{"compound": "Pb3SSe2", "space_group": "P-3m1", "method": "DFT-LDA", "V/N [Å³ per atom]": 24.0}
{"compound": "Hf2ZrTiO8", "space_group": "Pmm2", "system": "under an applied pressure of 3 GPa", "method": "DFT (r2SCAN)", "V/N [Å³ per atom]": 10.6}
{"compound": "I2O5", "space_group": "P2_1/c", "method": "DFT (r2SCAN)", "V/N [Å³ per atom]": 15.7}
{"compound": "MgZn2O3", "space_group": "Imm2", "system": "at 15 GPa", "method": "DFT (r2SCAN)", "V/N [Å³ per atom]": 10.8}
{"compound": "MgZr2O5", "space_group": "Cmcm", "system": "+0.75% biaxial strain in the (001) plane", "method": "rigid-ion Morse (force field)", "V/N [Å³ per atom]": 14.0}
{"compound": "SnGeSi4", "space_group": "Imm2", "system": "+0.5% (001) biaxial strain", "method": "DFT (PBEsol)", "V/N [Å³ per atom]": 22.7}
{"compound": "YLuAl2O6", "space_group": "I-42m", "method": "MACE-MPA-0+D3(BJ) (machine-learned potential)", "V/N [Å³ per atom]": 9.9}
{"compound": "TaNbP2", "space_group": "Imm2", "method": "DFT (r2SCAN)", "V/N [Å³ per atom]": 15.8}